Simulation summary

- a free-standing (101) film of 5 cation layers cut from tetragonal (P42/nmc) HfO2, indexed on a 3.6 × 3.6 × 5.2 Å cell, with 6 H2O taken up on each face per 45 Å² cell: LDA on r2SCAN+rVV10 geometries (remark: the same calculation in r2SCAN+rVV10 missed its lab check; the bare film is only metastable) E_ads per H2O on the clean slab (negative if exothermic) -1.372 eV